Simulation summary

Calculations on an In atom (neighbours O at 2.11, 2.11, 2.13, 2.14 and 2.14 Å; nearest metal Ga at 2.98 Å; 2.37 Å from the defect) at an O vacancy (charge +1; the missing O was bonded to 3 In and 1 Zn; nearest metals In at 2.1 Å, In at 2.3 Å, In at 2.4 Å, Zn at 2.4 Å and Zn at 3.0 Å) in InGaZnO$_{4}$ with an amorphous structure with HSE06 on r²SCAN geometries (remark: a learned potential made the glass; it may ionize in a larger cell; this form is never the stable one in HSE06) yield a s-channel spin population in the atom's projector augmented-wave sphere of 0.010 electrons, an α minus β p-electron population in the atom's PAW sphere of 0.007 electrons and a d component of the site-projected spin magnetisation (PAW sphere) of 0.004 electrons.